Computed values

compound, symmetry, system, method, remark, result
"AlN (hexagonal, P63mc) with 2.78% Se occupancy on the N site (1.3×10²¹ cm⁻³)", -, "q = 0 dopants in a periodic supercell, undoped-host r2SCAN lattice parameters, site symmetry Cs, scalar-relativistic", r2SCAN meta-GGA, not checked against measurements, dopant-induced VB edge shift (host-core reference) 0.035 eV; unfolded spectral weight of the valence band maximum 88 %; Se contribution to the valence band maximum 8.5 %; exchange splitting of the valence band maximum (minority minus majority spin) 0.012 eV
Si-Sn bond oxidation in an aqueous medium with HO2⁻ as the oxidant (SiGeSn represented by a SiH3-SnH3 cluster), -, "3 additional explicit water molecules, 1 M etchant, stepwise oxidation", ωB97M-V/SMD//B3LYP-D4, this method missed its lab check, gas-phase electronic contribution to ΔG‡ at 25 °C 88.0 kJ mol⁻¹; continuum solvation component of the Gibbs free energy barrier at 25 °C -40.4 kJ mol⁻¹; zero-point correction to the Gibbs free energy barrier at 25 °C -8.6 kJ mol⁻¹; thermal enthalpy contribution to the Gibbs free energy of activation at 25 °C 2.6 kJ mol⁻¹; entropic contribution (−TΔS‡) to the Gibbs free energy of activation at 25 °C -5.9 kJ mol⁻¹
sinoite (Si2N2O), -, "Ni_{Si}, charge -2, spin 1, about C1 symmetry, nucleus: O with 1 Si at 1.57 Å and 1 Ni at 1.88 Å, 1.88 Å from the atom with the most spin", HSE06 hybrid DFT, -, spin-up minus spin-down p occupation in the atom's PAW sphere 0.033 electrons
rutile SnO2, P42/mnm, "In on Sn's site next to N on O's site, charge +4, C1 symmetry, atom: the defect's N, with 2 O as neighbours", r2SCAN meta-GGA, -, ∠(O–N–O) 115 deg